Formula, Symmetry, Method, Remark, Result
trigonal CaZrO, P-3m1, r2SCAN meta-GGA, the magnetic order is undecided, largest local moment 0.04 μB; magnetization 0.04 T; abs(P(E_F)) 62 %
tetragonal Fe3RhAl4(104) slab, P4/mmm, r2SCAN meta-GGA, -, specific surface energy 2.11 J m⁻²
triclinic BiGeRuO7, P-1, r2SCAN+rVV10, -, E_f -1.24 eV per atom
orthorhombic AgScMoO5, P212121, r2SCAN meta-GGA, -, ρ 4.83 g/cc; formation energy ΔE_cp relative to the most competing phases 57 meV atom⁻¹; E_coh per atom 5.61 eV per atom